DFT results

| crystal | space group | method | remark | top optical phonon [cm⁻¹] |
|---|---|---|---|---|
| InAl3O6 | Pm | SevenNet-l3i5 (machine-learned potential) | without LO-TO splitting | 1093 |